DFT results

Ge2HfSiN4O2 in P1, +2% uniaxial strain along [010] by RPBE => electron effective mass 0.45 m_e
Hf3Si3N8 in P-6 by vdW-DF2 => electron effective mass 0.47 m_e
LaBiSc2O6 in R32 by PBE => electron effective mass 0.51 m_e
Y₂GaAlN₄ in No. 156, pressure: 3 GPa by r²SCAN+rVV10 => electron effective mass 0.20 m_e
BTiN₂Cl in No. 119 by r2SCAN (remark: doubtful) => electron effective mass 1.72 m_e
InGa₅Te₆ in No. 8 by LDA (remark: doubtful: the gap is so narrow that the bands may be inverted) => electron effective mass 0.25 m_e
HfZrTiSiO8 in I-4m2, +2% biaxial strain in the (110) plane, other dimensions held by PBE => electron effective mass 1.77 m_e
La₄Zr₃O₁₂ in No. 148, biaxially strained by -0.5% in the (0001) plane by PBEsol => electron effective mass 1.36 m_e
InAl₃Sb₂As₂ in No. 38 by PBEsol (remark: doubtful: the gap is so narrow that the bands may be inverted) => electron effective mass 0.07 m_e
Ta₃NbO₁₀ in No. 6, +1.6% (001) biaxial strain, out-of-plane dimension fixed by LDA => electron effective mass 0.62 m_e
NaRb₃H₄ in No. 47 by r2SCAN => electron effective mass 0.50 m_e
Mg₆CdZnO₈ in No. 123, +2% axial strain in the [001] direction by PBE => electron effective mass 0.27 m_e
B₂NP in No. 187, pressure: 1 GPa by PBE+D3(BJ) => electron effective mass 0.10 m_e
Al₄TeSeS₂ in No. 156 by PBE+D3(BJ) => electron effective mass 0.47 m_e
Ge₂SbBiTe₅ in No. 156 by r²SCAN+rVV10 => electron effective mass 0.18 m_e
AgLi₃H₈N₄ in No. 82, biaxially strained by -3% in the (001) plane by revPBE => electron effective mass 0.54 m_e
GeSi3O8 in C2/m by PBEsol => electron effective mass 0.43 m_e
CaCdAsBr in No. 25, pressure: 1 GPa by r2SCAN => electron effective mass 0.24 m_e
K2ReCl3Br3 in R3m by r2SCAN (remark: doubtful) => electron effective mass 1.68 m_e
Sc₂GaN₃ in No. 164 by WC => electron effective mass 0.38 m_e
SrMg2P2 in P-3m1 by PBEsol => electron effective mass 0.38 m_e
W₃MoS₄Se₄ in No. 156, +2.4% axial strain in the [11̄00] direction by PBE+D3(BJ) (remark: doubtful) => electron effective mass 0.63 m_e
cubic perovskite rubidium lead bromide by WC => electron effective mass 0.19 m_e
AgCuO in No. 63, +3% (100) biaxial strain, out-of-plane dimension fixed by PBE+D3(BJ) => electron effective mass 3.59 m_e